Computed values

a-InZnO (In:Zn = 1:1), O atom (neighbours Zn at 1.99 Å (which has 4 O), Zn at 2.07 Å (4 O), In at 2.18 Å (6 O), In at 2.26 Å (4 O); 2.71 Å from the defect) at an O vacancy (charge +1; the missing O was bonded to 2 In and 1 Zn; nearest metals In at 2.0 Å, Zn at 2.1 Å, In at 2.2 Å, In at 3.1 Å and In at 3.3 Å)
functional: LAK on r2SCAN geometries
remark: not checked against measurements; a learned potential made the glass; it may ionize in a larger cell; this form is never the stable one in HSE06
A_iso(¹⁷O): -46.3 MHz
smallest-magnitude ¹⁷O A-tensor principal component: -35.2 MHz
principal ¹⁷O hyperfine coupling constant of intermediate magnitude: -35.5 MHz
¹⁷O HFC tensor principal value of greatest magnitude: -68.3 MHz

amorphous Ga-Zn oxide (Ga:Zn = 1:1), O atom (neighbours Ga at 1.86 Å (which has 4 O), Ga at 1.87 Å (4 O), Zn at 2.01 Å (4 O); 2.56 Å from the defect) at interstitial H (charge 0; as H on metal; nearest metals Zn at 1.7 Å, Zn at 2.0 Å, Ga at 3.0 Å, Ga at 3.1 Å and Ga at 3.1 Å)
functional: r²SCAN
remark: a learned potential made the glass; this form is never the stable one in HSE06
A_iso(¹⁷O): -53.0 MHz
smallest-magnitude ¹⁷O A-tensor principal component: -36.8 MHz
principal ¹⁷O hyperfine coupling constant of intermediate magnitude: -36.9 MHz
¹⁷O HFC tensor principal value of greatest magnitude: -85.2 MHz